First-principles data

According to RPBE, Re substituting for Mo at the Σ5 (310)[001] symmetric tilt grain boundary in bcc Mo (one rhenium atom for every 0.31 nm² of grain boundary, elongated normal to it at 0 K with transverse dimensions constrained, 52-site bicrystal of least width 5.2 Å, boundaries separated by 13 Å, strain based on the clean bicrystal's length, positive values tensile) has a normal stress at 0% strain of -0.2 GPa, a normal stress at 3% strain of 10.3 GPa, a normal stress at 6% strain of 18.6 GPa, a normal stress at 9% strain of 24.4 GPa, a normal stress at 12% strain of 24.4 GPa and a normal stress at 12.75% strain of 24.5 GPa.